Calculated properties

Compound; Theory; Remark; net change in the slab magnetic moment [μB]
single Mn_Ru defect on a site 2.3 Å under the stepped (10-15) surface of Ru; rev-vdW-DF2; its moment differs between functionals, so its structure may too; 0.9